Simulation summary

According to r2SCAN meta-GGA, Cu3ScIn2O6 (C2/m) has a conduction-band effective mass of 0.61 m₀.
According to DFT-LDA, La2Ru2GeSi (P4mm) has a density of states within about 0.2 eV of the Fermi energy of 0.749 states/eV per atom.